Mn-Pd-Sn compound MnPdSn (F-43m); r²SCAN; average volume per atom: 19.9 Å³/atom
LiPO2F2 (Cmcm); r²SCAN+rVV10; density ρ: 2.70 g cm⁻³; energy above the lowest-energy combination of other phases: 0 meV atom⁻¹; cohesive energy (E_coh): 4.82 eV per atom
RbEuF3 (rubidium europium fluoride) (Pnma); PBE; average volume per atom: 21.2 Å³/atom
Sc-Zn-Al compound ScZnAl (Imma); r²SCAN; theoretical band gap: 0.00 eV
KOsO3 (potassium osmium oxide) (Pm-3m); r²SCAN; density ρ: 7.81 g cm⁻³; cohesive energy (E_coh): 4.93 eV per atom
Hf3Ta2O11 (hafnium tantalum oxide) (P21/c); HSE06; average volume per atom: 10.4 Å³/atom
CeOsSi (cerium osmium silicide) (P4/nmm); r²SCAN; highest magnetic moment on any atom: 0.81 μB; magnetic polarization J: 0.00 T; absolute spin polarisation at the Fermi level: 0.0 %; energy of the lowest non-ferromagnetic order relative to the ferromagnetic state: -2 meV per magnetic atom
MgHfTe3 (Fddd); HSE06; theoretical smallest direct gap: 0.38 eV
Rb2MnGaO4 (I-4); PBE; theoretical band gap: 0.83 eV
RhNbO4 (rhodium niobium oxide) (P-1), gap: HSE06, wavelength: 589, thickness: 500; r²SCAN with independent particles and HSE06's gap; ε_∞ (IPA): 8.03
Ni6Cd2B (Fm-3m); PBEsol; density ρ: 9.32 g cm⁻³; density of states at the Fermi energy: 0.76 per eV per atom
ordered Zr0.5Ti0.5Br2 (Pmn21); HSE06; theoretical smallest direct gap: 0.87 eV